Simulation summary

Crystal, Case, Theory, Remark, Result
non-crystalline In–Ga–Zn oxide with [In]:[Ga]:[Zn] = 3:1:1, "In atom (bonded to 5 O; 3.43 Å from the defect) at an O vacancy holding one H (charge -1; as H on metal; the missing O was bonded to 2 In and 1 Ga; nearest metals In at 2.0 Å, Ga at 2.2 Å, In at 2.3 Å, In at 3.4 Å and Ga at 3.6 Å)", r2SCAN, "such values missed their lab check, which had only other elements; a learned potential made the glass; metals trap two of the electrons, and in HSE06 such forms are almost never as stable as charge +1", quadrupole coupling C_Q of ¹¹⁵In 225 MHz; field-gradient asymmetry η 0.80
amorphous form of InGaZnO4, "In atom (bonded to 5 O; 3.27 Å from the defect) at interstitial H (charge +1; as a hydroxyl; nearest metals In at 2.5 Å, Zn at 2.5 Å, Zn at 2.5 Å, Ga at 2.8 Å and Zn at 3.1 Å)", HSE06 on r2SCAN geometries, "such values missed their lab check, which had only other elements; a learned potential made the glass", quadrupole coupling C_Q of ¹¹⁵In 195 MHz